Ge3Pb3C4 in R3m; SevenNet-l3i5 (machine-learned potential) (remark: doubtful: it relaxed to a cell whose proportions differ from the given one's by over 8%); elastic constant C11: -61.96 GPa; elastic constant C12: 235.6 GPa; elastic constant C13: 42.74 GPa; elastic constant C33: 146.9 GPa; elastic constant C44: -3.15 GPa
In2CaGe in Fm-3m; vdW-DF-C09 (remark: doubtful: the cell is unstable against strain in DFT); elastic constant C11: 29.28 GPa; elastic constant C12: 49.27 GPa; elastic constant C44: 14.50 GPa